First-principles data

ZrSi2 (Cmcm), Re on Zr's site, rich limits set by the pure elements or spontaneous vacancies, ignoring other compounds / PBEsol on r²SCAN geometries (remark: not checked against measurements) / Re impurity formation energy in the Zr-rich limit, referenced to bulk Re: 3.34 eV / Re impurity formation energy in the Si-rich limit, referenced to bulk Re: 1.06 eV